Calculations on VTa3Se6 in P6322 with hybrid DFT (HSE06) yield a calculated band gap of 0.00 eV.
Calculations on RbAgInF6 in C2 with DFT (r2SCAN) yield a T_CW of 1.3 K.
With hybrid DFT (HSE06), we obtain for MoZrO4 in C2/m a calculated smallest valence-to-conduction band separation at the same k-point of 1.71 eV.
Calculations on RbKSb2S4 in C2 with r²SCAN+rVV10 yield an electron effective mass at 5° from the a axis of 0.45 m0, an electron effective mass along b of 0.47 m0 and an electron effective mass m_e* at 5° from the (001) normal of 4.1 m0.
Calculations on NpScRb2Te4 in P2/m with r²SCAN+rVV10 yield a mean net atomic charge of Rb from Bader analysis of 0.77 e, a mean net atomic charge of Sc from Bader analysis of 1.73 e, a mean net atomic charge of Np from Bader analysis of 1.67 e and a mean net atomic charge of Te from Bader analysis of -1.24 e.
Calculations on SnIr4Sc3 in R-3m with DFT (r2SCAN) (remark: elastically unstable) yield a theoretical density of 12.7 g/cm3.
Calculations on ZnIr3Ti4 in Fmmm with DFT (r2SCAN) yield a mean Ti Bader volume of 9.5 Å³, a mean Ir Bader volume of 22.3 Å³ and a mean Zn Bader volume of 14.4 Å³.
Calculations on Y4SbSe3 in I4/mmm with r²SCAN+rVV10 yield a DOS(E_F) (with SOC) of 0.46 per eV per atom.
With r²SCAN+rVV10, we obtain for TbKFr2I6 in Fm-3m a V/N of 49.3 Å3/atom.
With r²SCAN+rVV10, we obtain for BiSn2 in Fmmm an interband part of Im ε(ω) at a photon energy of 3 eV of 5.8 and an interband part of Im ε(ω) at a photon energy of 5 eV of 2.4.
With DFT (r2SCAN), we obtain for SnHg3S2F6 in P-3m1 a Sn–F nearest-neighbor distance of 1.98 angstrom and a Hg–S nearest-neighbor distance of 2.38 angstrom.
With hybrid DFT (HSE06), we obtain for CoMg2F6 in R3 a calculated smallest valence-to-conduction band separation at the same k-point of 5.29 eV.
With DFT (r2SCAN), we obtain for CuNi6V in P-6m2 a density of states at the Fermi energy of 0.80 per eV per atom.
With DFT (r2SCAN), we obtain for Fe2Y6Sb in Immm a density of states at the Fermi energy of 0.62 per eV per atom.
With DFT (r2SCAN), we obtain for GaAsO3 in Cm (remark: elastically unstable) a theoretical density of 5.13 g/cm3.
With DFT (r2SCAN), we obtain for Sn3AlZr12 in P4/mmm a Zr–Al nearest-neighbor distance of 3.09 angstrom, a first-neighbor distance r(Zr–Zr) of 3.09 angstrom and a Zr–Sn nearest-neighbor distance of 3.14 angstrom.
With r²SCAN+rVV10, we obtain for C16H20N6O8Zn in P-1 a V/N of 8.4 Å3/atom.
With r²SCAN+U, we obtain for Ta2MnCa2O8 in C2/c a mean Ca Bader volume of 11.6 Å³, a mean Mn Bader volume of 10.6 Å³, a mean Ta Bader volume of 9.6 Å³ and a mean O Bader volume of 13.9 Å³.
Calculations on Rh3Y2Si5 in Ibam with DFT (r2SCAN) yield an Y-4d N(E_F) per eV per Y atom of 0.48, a Rh-4d N(E_F) per eV per Rh atom of 0.39 and a Si-3p N(E_F) per eV per Si atom of 0.26.
Calculations on Ru2Mg3La3 in C2/m with DFT (r2SCAN) yield a B_0 of 45 GPa.
Calculations on Y5Br8 in C2/m with r²SCAN+rVV10 yield an absorption cross section per unit volume of a small sphere in water from 400 to 700 nm of 17 μm²/μm³ and an absorption cross section per unit volume of a small sphere in water from 700 to 1350 nm of 4.3 μm²/μm³.
Calculations on Ra3Tl2O6 in I4/mmm with DFT (r2SCAN) yield a mean Tl Bader volume of 17.7 Å³, a mean Ra Bader volume of 28.1 Å³ and a mean O Bader volume of 15.7 Å³.
Calculations on AlMnZr2 in P4/mmm with DFT (r2SCAN) yield an interband part of Im ε(ω) at a photon energy of 0.5 eV of 47, an interband part of Im ε(ω) at a photon energy of 0.75 eV of 49, an interband part of Im ε(ω) at a photon energy of 1 eV of 49, an interband part of Im ε(ω) at a photon energy of 1.25 eV of 54, an interband part of Im ε(ω) at a photon energy of 1.5 eV of 34 and an interband part of Im ε(ω) at a photon energy of 2 eV of 18.
Calculations on SnIr4La2As3 in P-4m2 with DFT (r2SCAN) yield a La 5d PDOS per atom integrated over occupied states of 2.2, a La 5d-band center vs. E_F (occupied states) of -2.91 eV, a La 4f PDOS per atom integrated over occupied states of 0.2, a La 4f-band center vs. E_F (occupied states) of -2.03 eV, an Ir 5d PDOS per atom integrated over occupied states of 8.0 and an Ir 5d-band center vs. E_F (occupied states) of -3.07 eV.